Calculations on a 2D sheet of CdFePBr with HSE06 (remark: not the ground state; doubtful: this k-mesh is coarse for a metal) yield an electron work function of 5.37 eV.